Relaxed structures from a DFT study of Al on Ge's site next to S on Ge's site in Ge (Fd-3m)

They can include metastable forms and reference structures, such as a clean host or a free molecule. Learned potentials proposed many of the starting structures, and made any amorphous part.

A periodic cell (AlGe214S, charge -1), relaxed in HSE06:
216
Lattice="-16.9712 0.0001 0 -0.0001 16.9732 0 0 0 -16.9735" pbc="T T T"
Ge -16.26 0.69 -16.267
Ge -10.607 0.704 -16.266
Ge -4.946 0.706 -16.264
Ge -13.433 3.531 -16.268
Ge -7.771 3.536 -16.27
Ge -2.109 3.504 -16.3
Ge -16.26 6.354 -16.284
Ge -10.598 6.363 -16.269
Ge -4.944 6.368 -16.267
Ge -13.411 9.189 -16.291
Ge -2.116 9.188 -16.257
Ge -10.61 12.019 -16.257
Ge -4.963 12.024 -16.272
Ge -13.438 14.84 -16.264
Ge -7.781 14.851 -16.261
Ge -7.761 9.194 -16.25
Ge -16.269 12.013 -16.244
Ge -2.116 14.827 -16.244
Ge -12.021 2.116 -14.851
Ge -0.704 2.105 -14.858
Ge -14.845 4.948 -14.857
Ge -9.182 4.95 -14.855
Ge -3.534 4.902 -14.904
Ge -12.012 7.776 -14.858
Ge -0.669 7.779 -14.863
Ge -14.823 10.58 -14.878
Ge -3.531 10.634 -14.865
Ge -6.365 2.119 -14.85
Ge -6.332 7.785 -14.818
Ge -9.184 10.61 -14.842
Ge -12.031 13.428 -14.838
Ge -6.365 13.442 -14.845
Ge -0.739 13.389 -14.801
Ge -14.857 16.242 -14.845
Ge -9.197 16.264 -14.847
Ge -3.538 16.257 -14.849
Ge -2.091 6.292 -13.522
Ge -16.247 9.217 -13.455
Ge -13.435 0.69 -13.441
Ge -7.783 0.71 -13.436
Ge -2.119 0.697 -13.437
Ge -16.253 3.517 -13.448
Ge -10.598 3.532 -13.442
Ge -4.944 3.534 -13.442
Ge -13.418 6.354 -13.441
Ge -7.775 6.372 -13.432
Ge -10.607 9.195 -13.436
Ge -4.929 9.257 -13.404
Ge -13.458 12.013 -13.432
Ge -7.768 12.023 -13.424
Ge -2.167 11.982 -13.362
Ge -16.276 14.826 -13.426
Ge -10.61 14.846 -13.434
Ge -4.959 14.86 -13.425
Ge -3.543 7.659 -12.117
Ge -14.839 7.779 -12.062
Ge -14.843 2.106 -12.026
Ge -9.189 2.125 -12.022
Ge -3.537 2.113 -12.026
Ge -12.006 4.944 -12.028
Ge -0.695 4.929 -12.035
Ge -6.346 4.967 -12.025
Ge -9.188 7.789 -12.017
Al -0.747 10.518 -11.983
Ge -12.027 10.608 -12.022
Ge -6.341 10.661 -11.967
Ge -14.901 13.389 -11.991
Ge -9.192 13.439 -12.017
Ge -3.586 13.434 -12.003
Ge -12.03 16.251 -12.017
Ge -6.377 16.272 -12.02
Ge -0.715 16.252 -12.016
S -1.555 8.481 -11.175
Ge -16.264 0.697 -10.611
Ge -10.605 0.699 -10.61
Ge -4.95 0.703 -10.605
Ge -13.402 3.504 -10.621
Ge -7.768 3.545 -10.609
Ge -2.112 3.523 -10.618
Ge -16.179 6.293 -10.639
Ge -10.603 6.368 -10.609
Ge -4.952 6.381 -10.56
Ge -13.445 9.188 -10.614
Ge -7.766 9.201 -10.608
Ge -16.339 11.982 -10.563
Ge -10.609 12.02 -10.607
Ge -13.458 14.827 -10.614
Ge -2.125 14.829 -10.605
Ge -7.787 14.86 -10.6
Ge -4.915 12.019 -10.501
Ge -3.331 10.483 -9.399
Ge -12.004 2.11 -9.191
Ge -6.364 2.121 -9.194
Ge -0.704 2.113 -9.193
Ge -14.798 4.903 -9.196
Ge -3.532 4.929 -9.198
Ge -9.179 4.965 -9.194
Ge -0.614 7.66 -9.186
Ge -12.021 7.786 -9.198
Ge -6.337 7.84 -9.154
Ge -14.837 10.635 -9.199
Ge -9.186 10.614 -9.191
Ge -12.025 13.436 -9.193
Ge -6.377 13.454 -9.188
Ge -14.853 16.258 -9.192
Ge -9.198 16.269 -9.191
Ge -3.535 16.256 -9.194
Ge -0.728 13.434 -9.144
Ge -13.437 0.706 -7.784
Ge -7.785 0.714 -7.777
Ge -2.125 0.703 -7.779
Ge -16.26 3.534 -7.786
Ge -10.602 3.547 -7.784
Ge -4.956 3.534 -7.774
Ge -13.435 6.368 -7.786
Ge -7.763 6.386 -7.784
Ge -2.17 6.381 -7.777
Ge -10.605 9.198 -7.781
Ge -16.298 9.257 -7.8
Ge -4.883 9.33 -7.846
Ge -13.43 12.024 -7.767
Ge -7.781 12.036 -7.77
Ge -2.229 12.019 -7.815
Ge -16.277 14.86 -7.77
Ge -10.614 14.855 -7.778
Ge -4.962 14.861 -7.768
Ge -14.852 2.12 -6.364
Ge -9.196 2.131 -6.364
Ge -3.536 2.121 -6.366
Ge -12.019 4.959 -6.366
Ge -6.364 4.962 -6.366
Ge -0.705 4.967 -6.384
Ge -14.884 7.785 -6.398
Ge -9.187 7.788 -6.365
Ge -3.576 7.84 -6.392
Ge -12.018 10.61 -6.361
Ge -6.355 10.614 -6.374
Ge -0.763 10.661 -6.388
Ge -14.857 13.442 -6.365
Ge -9.203 13.44 -6.36
Ge -3.542 13.454 -6.352
Ge -12.027 16.267 -6.362
Ge -6.37 16.278 -6.36
Ge -0.71 16.272 -6.353
Ge -10.608 0.709 -4.951
Ge -13.432 3.536 -4.958
Ge -7.777 3.544 -4.952
Ge -2.121 3.545 -4.961
Ge -16.269 6.372 -4.954
Ge -10.602 6.371 -4.954
Ge -4.945 6.386 -4.966
Ge -13.452 9.194 -4.968
Ge -7.771 9.208 -4.958
Ge -2.122 9.201 -4.963
Ge -16.278 12.023 -4.961
Ge -16.265 0.71 -4.946
Ge -4.952 0.714 -4.944
Ge -10.612 12.025 -4.941
Ge -4.96 12.036 -4.948
Ge -13.441 14.851 -4.948
Ge -7.782 14.854 -4.948
Ge -2.13 14.86 -4.942
Ge -12.022 2.122 -3.536
Ge -6.366 2.131 -3.533
Ge -0.708 2.125 -3.54
Ge -14.847 4.95 -3.547
Ge -9.193 4.956 -3.536
Ge -3.536 4.965 -3.55
Ge -12.026 7.782 -3.547
Ge -6.364 7.788 -3.542
Ge -0.713 7.788 -3.541
Ge -14.86 10.61 -3.545
Ge -9.189 10.61 -3.54
Ge -3.539 10.614 -3.543
Ge -12.03 13.438 -3.529
Ge -6.369 13.44 -3.526
Ge -0.713 13.439 -3.537
Ge -14.854 16.264 -3.532
Ge -9.195 16.267 -3.534
Ge -3.539 16.269 -3.531
Ge -13.436 0.704 -2.121
Ge -7.778 0.709 -2.121
Ge -2.12 0.699 -2.124
Ge -16.26 3.532 -2.131
Ge -10.605 3.536 -2.124
Ge -4.945 3.547 -2.127
Ge -13.432 6.363 -2.131
Ge -7.775 6.371 -2.126
Ge -2.121 6.368 -2.126
Ge -16.266 9.196 -2.122
Ge -10.598 9.195 -2.131
Ge -4.949 9.198 -2.124
Ge -13.445 12.019 -2.119
Ge -7.788 12.025 -2.117
Ge -2.123 12.02 -2.12
Ge -16.267 14.846 -2.119
Ge -10.61 14.851 -2.118
Ge -4.952 14.855 -2.115
Ge -14.851 2.116 -0.707
Ge -9.193 2.122 -0.706
Ge -3.539 2.109 -0.725
Ge -12.019 4.95 -0.71
Ge -0.702 4.944 -0.723
Ge -6.363 4.959 -0.71
Ge -14.844 7.776 -0.717
Ge -9.182 7.782 -0.703
Ge -3.532 7.786 -0.707
Ge -12.008 10.607 -0.721
Ge -6.369 10.61 -0.711
Ge -0.708 10.608 -0.701
Ge -14.864 13.428 -0.698
Ge -9.2 13.438 -0.699
Ge -3.537 13.436 -0.704
Ge -12.026 16.262 -0.703
Ge -6.367 16.267 -0.701
Ge -0.713 16.251 -0.699

A periodic cell (AlGe214S, net moment 1 μB), relaxed in HSE06:
216
Lattice="-16.9712 0.0001 0 -0.0001 16.9732 0 0 0 -16.9735" pbc="T T T"
Ge -16.265 0.698 -16.263
Ge -10.609 0.705 -16.266
Ge -4.95 0.709 -16.27
Ge -13.434 3.53 -16.267
Ge -7.778 3.537 -16.268
Ge -2.119 3.533 -16.268
Ge -16.259 6.35 -16.286
Ge -10.605 6.365 -16.27
Ge -4.948 6.367 -16.268
Ge -13.45 9.196 -16.251
Ge -7.781 9.196 -16.269
Ge -2.122 9.194 -16.263
Ge -10.616 12.022 -16.263
Ge -4.965 12.028 -16.286
Ge -13.44 14.847 -16.262
Ge -2.119 14.837 -16.251
Ge -7.784 14.853 -16.267
Ge -16.272 12.015 -16.243
Ge -12.024 2.115 -14.85
Ge -6.367 2.12 -14.854
Ge -0.707 2.118 -14.853
Ge -14.845 4.949 -14.856
Ge -9.194 4.948 -14.854
Ge -3.54 4.949 -14.853
Ge -12.019 7.778 -14.856
Ge -6.366 7.775 -14.853
Ge -0.676 7.777 -14.876
Ge -9.197 10.609 -14.853
Ge -3.538 10.64 -14.876
Ge -6.366 13.442 -14.856
Ge -9.199 16.263 -14.85
Ge -3.537 16.268 -14.856
Ge -14.883 10.581 -14.818
Ge -12.036 13.428 -14.843
Ge -0.735 13.404 -14.819
Ge -14.859 16.252 -14.843
Ge -2.083 6.358 -13.468
Ge -4.957 9.233 -13.468
Ge -13.439 0.698 -13.437
Ge -7.785 0.71 -13.439
Ge -2.119 0.703 -13.438
Ge -16.257 3.531 -13.444
Ge -10.604 3.529 -13.439
Ge -4.949 3.533 -13.439
Ge -13.416 6.35 -13.442
Ge -7.782 6.366 -13.439
Ge -16.308 9.173 -13.393
Ge -10.611 9.196 -13.438
Ge -13.459 12.015 -13.429
Ge -7.784 12.029 -13.444
Ge -2.143 11.979 -13.394
Ge -16.272 14.828 -13.429
Ge -10.616 14.848 -13.437
Ge -4.965 14.871 -13.442
Ge -3.578 7.737 -12.106
Ge -14.825 7.777 -12.054
Ge -3.538 13.462 -12.054
Ge -14.848 2.118 -12.023
Ge -9.193 2.121 -12.022
Ge -3.536 2.117 -12.026
Ge -12.012 4.941 -12.024
Ge -0.704 4.939 -12.026
Ge -6.361 4.954 -12.032
Ge -9.197 7.779 -12.026
Ge -12.027 10.609 -12.024
Ge -6.375 10.612 -12.026
Ge -14.883 13.404 -11.995
Ge -9.197 13.439 -12.023
Ge -12.03 16.257 -12.018
Ge -6.374 16.275 -12.024
Ge -0.706 16.26 -12.024
Al -0.788 10.527 -11.942
Ge -16.263 0.703 -10.61
Ge -10.61 0.704 -10.61
Ge -4.951 0.707 -10.608
Ge -13.433 3.533 -10.61
Ge -7.776 3.538 -10.609
Ge -2.118 3.528 -10.612
Ge -16.233 6.358 -10.647
Ge -10.608 6.364 -10.608
Ge -4.948 6.367 -10.603
S -2.181 9.135 -10.55
Ge -13.439 9.194 -10.608
Ge -7.786 9.197 -10.612
Ge -16.308 11.979 -10.587
Ge -10.611 12.024 -10.61
Ge -4.957 12.054 -10.647
Ge -13.45 14.837 -10.61
Ge -2.122 14.848 -10.608
Ge -7.782 14.854 -10.611
Ge -12.018 2.122 -9.193
Ge -6.362 2.124 -9.195
Ge -0.704 2.117 -9.194
Ge -14.848 4.948 -9.19
Ge -3.529 4.946 -9.201
Ge -9.19 4.953 -9.195
Ge -0.623 7.736 -9.152
Ge -12.022 7.782 -9.197
Ge -6.368 7.786 -9.201
Ge -14.826 10.64 -9.192
Ge -9.197 10.611 -9.194
Ge -3.579 10.692 -9.152
Ge -12.019 13.442 -9.193
Ge -6.366 13.439 -9.19
Ge -0.676 13.461 -9.192
Ge -14.845 16.268 -9.193
Ge -9.192 16.269 -9.193
Ge -3.533 16.265 -9.197
Ge -13.432 0.709 -7.78
Ge -7.777 0.71 -7.781
Ge -2.121 0.707 -7.779
Ge -16.262 3.533 -7.781
Ge -10.604 3.538 -7.781
Ge -4.949 3.539 -7.78
Ge -13.434 6.367 -7.781
Ge -7.775 6.366 -7.78
Ge -2.127 6.367 -7.781
Ge -16.234 9.232 -7.773
Ge -10.608 9.194 -7.779
Ge -4.948 9.189 -7.781
Ge -13.416 12.028 -7.765
Ge -7.782 12.024 -7.781
Ge -2.083 12.053 -7.773
Ge -16.259 14.871 -7.765
Ge -10.605 14.855 -7.78
Ge -4.948 14.853 -7.781
Ge -14.847 2.12 -6.363
Ge -9.192 2.123 -6.365
Ge -3.534 2.124 -6.367
Ge -12.02 4.951 -6.366
Ge -6.363 4.952 -6.367
Ge -0.698 4.953 -6.368
Ge -14.849 7.775 -6.363
Ge -9.19 7.781 -6.367
Ge -3.529 7.786 -6.361
Ge -12.012 10.609 -6.356
Ge -6.361 10.617 -6.368
Ge -0.704 10.611 -6.354
Ge -14.845 13.442 -6.364
Ge -9.194 13.44 -6.363
Ge -3.54 13.438 -6.363
Ge -12.021 16.266 -6.362
Ge -6.364 16.268 -6.366
Ge -0.706 16.275 -6.356
Ge -10.606 0.708 -4.95
Ge -4.949 0.71 -4.952
Ge -13.433 3.537 -4.951
Ge -7.778 3.537 -4.951
Ge -2.121 3.538 -4.953
Ge -10.604 6.366 -4.952
Ge -4.949 6.366 -4.954
Ge -7.776 9.194 -4.953
Ge -7.778 14.854 -4.951
Ge -16.263 0.71 -4.943
Ge -16.263 6.366 -4.947
Ge -13.433 9.196 -4.948
Ge -2.118 9.197 -4.943
Ge -16.257 12.029 -4.945
Ge -10.605 12.024 -4.943
Ge -4.949 12.024 -4.947
Ge -13.435 14.853 -4.945
Ge -2.119 14.854 -4.948
Ge -12.021 2.121 -3.535
Ge -6.364 2.123 -3.537
Ge -0.707 2.121 -3.535
Ge -14.847 4.948 -3.534
Ge -9.192 4.951 -3.537
Ge -3.534 4.953 -3.539
Ge -12.018 7.779 -3.537
Ge -6.362 7.781 -3.539
Ge -0.704 7.779 -3.531
Ge -14.848 10.609 -3.532
Ge -9.194 10.608 -3.535
Ge -3.536 10.611 -3.531
Ge -12.024 13.436 -3.53
Ge -6.367 13.44 -3.534
Ge -0.707 13.438 -3.532
Ge -14.851 16.263 -3.53
Ge -9.194 16.266 -3.535
Ge -3.536 16.269 -3.537
Ge -13.435 0.705 -2.119
Ge -7.779 0.708 -2.122
Ge -2.12 0.704 -2.118
Ge -16.263 3.529 -2.124
Ge -10.606 3.536 -2.122
Ge -4.949 3.538 -2.124
Ge -13.432 6.365 -2.123
Ge -7.777 6.366 -2.124
Ge -2.122 6.364 -2.121
Ge -16.263 9.196 -2.118
Ge -10.61 9.195 -2.118
Ge -4.951 9.194 -2.121
Ge -13.439 12.022 -2.113
Ge -7.786 12.024 -2.124
Ge -2.12 12.024 -2.118
Ge -16.265 14.848 -2.113
Ge -10.609 14.852 -2.119
Ge -4.95 14.855 -2.123
Ge -14.851 2.115 -0.704
Ge -9.194 2.121 -0.707
Ge -3.536 2.123 -0.71
Ge -12.021 4.948 -0.707
Ge -0.706 4.941 -0.716
Ge -6.364 4.951 -0.709
Ge -14.845 7.778 -0.709
Ge -9.192 7.779 -0.71
Ge -3.533 7.782 -0.707
Ge -12.03 10.603 -0.698
Ge -6.374 10.609 -0.716
Ge -0.706 10.609 -0.702
Ge -14.859 13.428 -0.693
Ge -9.199 13.436 -0.704
Ge -3.537 13.442 -0.709
Ge -12.025 16.262 -0.703
Ge -6.367 16.266 -0.707
Ge -0.712 16.257 -0.698

A periodic cell (AlGe214S, charge +1), relaxed in HSE06:
216
Lattice="-16.9712 0.0001 0 -0.0001 16.9732 0 0 0 -16.9735" pbc="T T T"
Ge -16.254 0.742 -16.257
Ge -10.605 0.707 -16.265
Ge -4.966 0.653 -16.269
Ge -13.427 3.544 -16.259
Ge -7.784 3.533 -16.269
Ge -2.087 3.546 -16.257
Ge -16.256 6.374 -16.259
Ge -10.607 6.366 -16.266
Ge -4.95 6.37 -16.268
Ge -13.435 9.194 -16.266
Ge -7.781 9.193 -16.267
Ge -2.122 9.195 -16.265
Ge -16.267 12.018 -16.269
Ge -10.608 12.02 -16.267
Ge -4.957 12.003 -16.251
Ge -7.798 14.844 -16.251
Ge -2.176 14.835 -16.269
Ge -13.431 14.851 -16.268
Ge -12.019 2.121 -14.851
Ge -6.356 2.13 -14.862
Ge -3.549 4.948 -14.854
Ge -9.193 4.951 -14.851
Ge -12.02 7.781 -14.851
Ge -0.708 7.782 -14.851
Ge -14.849 10.608 -14.851
Ge -9.194 10.607 -14.851
Ge -6.37 13.431 -14.85
Ge -0.699 13.446 -14.862
Ge -14.852 16.253 -14.854
Ge -0.707 2.122 -14.827
Ge -14.847 4.953 -14.849
Ge -6.367 7.781 -14.85
Ge -3.538 10.6 -14.844
Ge -12.02 13.434 -14.85
Ge -9.201 16.264 -14.844
Ge -3.54 16.262 -14.828
Ge -13.44 0.711 -13.441
Ge -7.772 0.702 -13.443
Ge -2.124 0.705 -13.422
Ge -16.256 3.544 -13.429
Ge -10.607 3.536 -13.437
Ge -4.951 3.534 -13.432
Ge -13.433 6.367 -13.435
Ge -7.78 6.366 -13.437
Ge -2.118 6.361 -13.441
Ge -16.264 9.194 -13.437
Ge -10.607 9.194 -13.436
Ge -4.951 9.191 -13.432
Ge -13.435 12.021 -13.437
Ge -7.781 12.02 -13.433
Ge -2.127 12.029 -13.443
Ge -4.961 14.841 -13.428
Ge -16.267 14.851 -13.432
Ge -10.61 14.85 -13.432
Ge -14.85 2.12 -12.02
Ge -9.19 2.122 -12.027
Ge -3.539 2.122 -12.015
Ge -12.02 4.951 -12.022
Ge -6.367 4.953 -12.021
Ge -0.709 4.951 -12.02
Ge -14.85 7.781 -12.022
Ge -9.193 7.781 -12.021
Ge -3.537 7.777 -12.026
Ge -12.02 10.608 -12.021
Ge -6.365 10.609 -12.019
Ge -0.707 10.611 -12.027
Ge -14.848 13.434 -12.021
Ge -9.192 13.437 -12.019
Ge -3.536 13.436 -12.018
Ge -12.024 16.265 -12.026
Ge -6.366 16.266 -12.018
Ge -0.707 16.262 -12.015
Ge -16.263 0.707 -10.607
Ge -10.607 0.706 -10.608
Ge -4.952 0.705 -10.604
Ge -13.435 3.536 -10.608
Ge -7.781 3.535 -10.609
Ge -2.122 3.537 -10.607
Ge -16.265 6.365 -10.608
Ge -10.607 6.366 -10.608
Ge -4.951 6.371 -10.611
Ge -13.435 9.194 -10.608
Ge -7.78 9.195 -10.607
Ge -2.123 9.194 -10.608
Ge -16.265 12.02 -10.609
Ge -10.606 12.022 -10.607
Ge -4.951 12.023 -10.603
Ge -2.124 14.85 -10.604
Ge -13.43 14.85 -10.611
Ge -7.778 14.85 -10.603
Ge -12.026 2.122 -9.191
Ge -6.37 2.121 -9.196
Ge -0.711 2.118 -9.195
Ge -14.849 4.952 -9.194
Ge -9.194 4.952 -9.195
Ge -3.538 4.958 -9.202
Ge -12.02 7.781 -9.194
Ge -6.365 7.784 -9.193
Ge -0.707 7.775 -9.191
Ge -14.849 10.607 -9.195
Ge -9.191 10.61 -9.192
Ge -3.534 10.613 -9.19
Ge -12.017 13.437 -9.193
Ge -6.359 13.443 -9.184
Ge -0.708 13.432 -9.196
Ge -14.843 16.264 -9.202
Ge -9.188 16.268 -9.19
Ge -3.538 16.264 -9.19
Ge -13.442 0.702 -7.773
Ge -7.769 0.704 -7.77
Ge -2.122 0.706 -7.778
Ge -16.267 3.533 -7.785
Ge -10.608 3.535 -7.782
Ge -4.957 3.552 -7.799
Ge -13.435 6.366 -7.781
Ge -7.781 6.369 -7.782
Ge -2.127 6.359 -7.773
Ge -16.265 9.193 -7.782
Ge -10.606 9.195 -7.78
Ge -4.951 9.199 -7.779
Ge -13.431 12.02 -7.782
Ge -7.776 12.025 -7.777
Ge -2.125 12.032 -7.77
Ge -16.249 14.845 -7.799
Ge -10.602 14.851 -7.779
Ge -4.946 14.856 -7.763
Ge -14.86 2.13 -6.356
Ge -9.195 2.121 -6.37
Ge -3.571 2.119 -6.393
Ge -0.699 4.94 -6.356
Ge -12.02 4.953 -6.368
Ge -6.37 4.952 -6.371
Ge -14.848 7.781 -6.368
Ge -9.192 7.784 -6.365
Ge -3.536 7.784 -6.367
Ge -12.017 10.609 -6.365
Ge -6.359 10.618 -6.359
Ge -0.708 10.606 -6.37
Ge -14.849 13.431 -6.371
Ge -9.183 13.443 -6.359
Ge -0.71 16.231 -6.393
Ge -12.017 16.266 -6.367
Ge -3.517 13.46 -6.342
Ge -6.341 16.284 -6.342
Ge -16.267 0.653 -4.967
Ge -10.602 0.705 -4.952
Ge -13.431 3.534 -4.951
Ge -2.176 3.533 -4.967
Ge -7.798 3.552 -4.957
Ge -16.266 6.37 -4.951
Ge -10.61 6.371 -4.952
Ge -4.961 6.374 -4.961
Ge -13.43 9.191 -4.952
Ge -7.778 9.199 -4.952
Ge -2.124 9.198 -4.952
Ge -16.249 12.003 -4.957
Ge -10.602 12.023 -4.952
Ge -13.427 14.841 -4.961
Ge -4.921 0.729 -4.922
Ge -4.946 12.039 -4.946
Ge -7.762 14.856 -4.946
Ge -2.1 14.88 -4.922
Ge -6.393 2.119 -3.571
Ge -0.666 2.163 -3.578
Ge -0.71 13.409 -3.571
Ge -12.014 2.122 -3.54
Ge -14.852 4.948 -3.549
Ge -9.201 4.958 -3.538
Ge -3.54 4.974 -3.54
Ge -12.024 7.777 -3.537
Ge -6.366 7.784 -3.537
Ge -0.707 7.787 -3.54
Ge -14.842 10.6 -3.538
Ge -9.189 10.613 -3.534
Ge -3.538 10.612 -3.538
Ge -12.017 13.436 -3.537
Ge -6.341 13.46 -3.518
Ge -14.827 16.262 -3.54
Ge -9.189 16.264 -3.538
Al -3.49 16.312 -3.49
Ge -4.966 3.533 -2.176
Ge -16.267 14.835 -2.176
Ge -13.421 0.705 -2.124
Ge -7.778 0.706 -2.123
S -2.079 0.75 -2.079
Ge -16.255 3.546 -2.087
Ge -10.605 3.538 -2.122
Ge -13.44 6.361 -2.118
Ge -7.772 6.359 -2.127
Ge -2.124 6.38 -2.124
Ge -16.263 9.196 -2.122
Ge -10.607 9.194 -2.123
Ge -4.952 9.198 -2.124
Ge -13.442 12.029 -2.127
Ge -7.769 12.032 -2.125
Ge -2.123 12.023 -2.123
Ge -10.603 14.85 -2.124
Ge -4.922 14.88 -2.1
Ge -14.825 2.122 -0.707
Ge -9.194 2.118 -0.711
Ge -3.578 2.163 -0.665
Ge -6.356 4.94 -0.698
Ge -12.019 4.951 -0.708
Ge -0.707 4.975 -0.707
Ge -14.849 7.782 -0.708
Ge -9.19 7.775 -0.707
Ge -3.539 7.787 -0.707
Ge -12.026 10.611 -0.707
Ge -6.37 10.606 -0.708
Ge -0.711 10.608 -0.711
Ge -14.86 13.446 -0.698
Ge -9.195 13.432 -0.708
Ge -3.571 13.409 -0.71
Ge -6.393 16.231 -0.71
Ge -0.666 16.224 -0.665
Ge -12.014 16.263 -0.707
